Calculated properties

AlSb (F-43m) with Zn on 1.56% of the Al sites (2.7×10²⁰ cm⁻³) (periodic array of neutral dopants, at the undoped r2SCAN+rVV10 lattice, no spin-orbit coupling) was studied in TASK on r²SCAN geometries (remark: not checked against measurements), where its CBM-referenced L-valley energy of the dopant-free host equals 0.373 eV, its doping-induced shift of the L valley relative to the conduction band edge equals -0.008 eV, its Γ-valley energy relative to the conduction band minimum in the undoped host equals 0.956 eV and its conduction valley shift (EΓ − Ec)_doped − (EΓ − Ec)_undoped equals -0.009 eV.

P impurity at the coincidence-matched Ir(111)/bilayer-graphene heterointerface (one solute atom per 0.83 nm², matched at 13:16 surface cells, rotated by 13.9°, graphene strained by -0.5% and -0.5%) was studied in r²SCAN+rVV10 (remark: not checked against measurements; an idealized interface, with no sites tried inside the graphene), where its ΔE_seg^s, bulk Ir substitutional site → Ir fracture surface (negative if segregation is favored) equals -3.65 eV.

Ta on Si's site in 4H-SiC (P63mc) (4H polytype, charge 0, spin 1/2, on the quasi-cubic site of Si, about C1 symmetry, nucleus: Si with 4 C at 1.87 to 1.90 Å, 3.21 Å from the atom with the most spin) was studied in PBEsol on HSE06 geometries (remark: not fully relaxed), where its Voronoi atomic spin population ρ equals 0.021 electrons.

Ga-site Mo (Mo_Ga) in monoclinic gallium(III) oxide (on the Ga site with 6 O neighbours at a mean 2.00 Å, net spin 0 μB at charge +3 and 1 μB at charge +2, in a metastable form at charge +3) was studied in HISS (remark: this method missed its lab check), where its (3+/2+) thermodynamic transition level above the valence band edge equals 1.44 eV and its (3+/2+) thermodynamic transition level below the conduction band edge equals 3.95 eV.